Relaxed structures from a DFT study of these cases:
- H2O adsorbed on a full inhibitor layer of butylphosphonic acid (bound by BuPO3H2 → PC4H10O3* + H*; 2.8 per nm²) on wurtzite CoO(0001) with 5.7 bridging OH per nm² (a model of cobalt's native oxide)
- the reaction C4H9O3P* + H* + H2O → BuPO3H2 + OH* at a full inhibitor layer of butylphosphonic acid (bound by BuPO3H2 → PC4H10O3* + H*; 2.8 per nm²) on wurtzite CoO(0001) with 5.7 bridging OH per nm² (a model of cobalt's native oxide)

They can include metastable forms and reference structures, such as a clean host or a free molecule. Learned potentials proposed many of the starting structures, and made any amorphous part.

A slab (C12Co48H51O66P3), relaxed in r2SCAN+rVV10 with the first 40 atoms held:
180
Lattice="12.7368 0 0 -6.3684 11.0304 0 0 0 30" pbc="T T F"
H 1.754 0.906 6
H 8.122 0.905 6.001
H 0.161 3.662 6
H 6.529 3.664 6.001
H -1.429 6.42 6.001
H 4.937 6.42 6
H -3.023 9.176 6.001
H 3.343 9.177 6.001
O 1.616 0.841 6.953
O 7.983 0.842 6.953
O 4.662 0.851 7.036
O 11.029 0.853 7.035
O 0.023 3.599 6.952
O 3.07 3.609 7.035
O 6.391 3.6 6.953
O 9.437 3.61 7.036
O -1.568 6.356 6.953
O 1.477 6.366 7.035
O 4.799 6.357 6.953
O 7.845 6.368 7.035
O -3.161 9.113 6.953
O -0.115 9.124 7.035
O 3.206 9.114 6.953
O 6.253 9.125 7.036
Co -0.131 1.685 7.573
Co 6.237 1.686 7.574
Co -1.722 4.443 7.574
Co 4.645 4.444 7.575
Co -3.314 7.199 7.574
Co 3.053 7.201 7.575
Co -4.906 9.958 7.574
Co 1.461 9.959 7.574
Co 3.227 1.888 7.74
Co 9.595 1.89 7.74
Co 1.635 4.645 7.739
Co 8.002 4.647 7.74
Co 0.044 7.403 7.741
Co 6.411 7.405 7.74
Co -1.549 10.16 7.74
Co 4.818 10.162 7.739
O 6.352 1.836 9.526
O -0.025 1.857 9.535
O -1.623 4.594 9.535
O 4.701 4.59 9.548
O -3.241 7.374 9.53
O 3.14 7.368 9.525
O -4.799 10.138 9.545
O 1.527 10.086 9.539
O 3.167 1.847 9.688
O 9.499 1.818 9.666
O 1.518 4.523 9.668
O 7.903 4.568 9.674
O -0.062 7.306 9.668
O 6.285 7.368 9.675
O -1.627 10.06 9.696
O 4.72 10.08 9.668
Co 4.776 0.908 10.248
Co 7.899 0.876 10.24
Co 11.133 0.921 10.232
Co 6.273 3.656 10.228
Co -1.692 6.413 10.242
Co 1.569 6.391 10.227
Co 4.681 6.416 10.24
Co 7.912 6.446 10.22
Co 1.536 0.937 10.254
Co -0.092 3.659 10.33
Co 9.543 3.679 10.27
Co -0.011 9.142 10.323
Co -3.264 9.176 10.281
Co 3.098 9.177 10.259
Co 6.353 9.23 10.283
Co 3.128 3.697 10.366
O 1.601 6.352 12.129
O 7.982 0.827 12.187
O 4.821 0.875 12.198
O 11.114 0.901 12.16
O 1.615 0.978 12.216
O 6.291 3.611 12.189
O 9.525 3.675 12.211
O 4.726 6.395 12.211
O 7.819 6.422 12.157
O -1.746 6.452 12.184
O 3.159 9.188 12.209
O 6.356 9.273 12.244
O -0.105 3.65 12.286
O 3.066 3.721 12.327
O -3.252 9.141 12.268
O -0.009 9.052 12.287
Co 7.898 4.57 12.744
Co -0.039 1.824 12.832
Co 6.427 1.782 12.812
Co 9.531 1.836 12.832
Co 4.717 4.565 12.843
Co 3.114 7.322 12.783
Co 6.274 7.414 12.779
Co -1.607 10.042 12.785
Co 3.264 1.858 12.853
Co -0.06 7.197 12.869
Co -3.331 7.303 12.902
Co 4.721 10.115 12.887
Co -4.774 10.186 12.87
Co -1.648 4.658 12.997
Co 1.567 10.043 12.965
Co 1.443 4.642 13.155
O 0.161 5.843 14.209
O 2.651 7.659 14.619
O 7.935 4.564 14.746
O 6.48 7.713 14.739
O -0.339 1.49 14.8
O 3.499 1.641 14.799
O 9.847 1.704 14.772
O 6.858 1.846 14.796
O 5.155 4.458 14.817
O -3.705 6.86 14.792
O -1.441 10.247 14.776
O 1.126 10.422 14.828
O 4.605 10.442 14.848
O 1.577 3.456 14.885
H 6.13 4.475 14.942
O -2.265 4.778 14.897
H -0.504 5.611 14.872
O -4.697 10.654 14.859
H 4.548 0.094 14.999
H 0.88 0.192 15.004
H 2.417 0.242 15.037
H 7.287 0.939 14.976
H 7.511 2.537 15.006
H 2.318 2.788 14.971
H 7.383 7.427 15.007
H -0.442 10.271 14.961
H 4.243 2.151 15.149
H 0.765 2.955 15.094
P 11.038 0.9 15.28
H 4.811 5.251 15.335
P 9.134 5.398 15.29
H 5.791 7.312 15.339
H 1.664 9.924 15.453
O 4.497 6.616 16.043
P 3.216 7.429 16.01
H 3.942 9.445 16.01
H 1.611 5.804 16.408
O 3.454 8.86 16.658
H 6.853 5.93 17.018
C 1.96 6.648 17.014
C 11.073 0.916 17.075
C 8.964 5.455 17.075
H 1.117 7.341 17.092
H -1.212 3.037 17.197
H 7.9 7.322 17.238
H 10.3 0.232 17.435
H 12.036 0.483 17.368
H 8.878 4.424 17.427
H 9.854 2.619 17.488
H -2.844 5.858 17.488
C 7.758 6.277 17.53
C 10.88 2.3 17.69
H 3.287 5.507 18.261
C 2.421 6.165 18.386
H 0.963 4.594 18.48
H 5.427 6.762 18.91
C 7.515 6.205 19.033
H 2.759 7.011 18.993
C 1.314 5.414 19.118
C 11.139 2.304 19.192
H 6.507 8.115 19.22
H 7.341 5.162 19.319
H 0.457 6.083 19.254
H -0.54 2.078 19.372
H -1.424 4.457 19.394
C 6.327 7.062 19.451
H 8.418 6.523 19.565
H 10.571 1.49 19.657
H 9.704 3.832 19.748
C -1.965 3.626 19.852
H 2.595 4.17 20.344
C 1.761 4.865 20.465
H 6.128 6.981 20.521
H -1.731 3.621 20.917
H 0.952 4.332 20.968
H 2.094 5.669 21.125
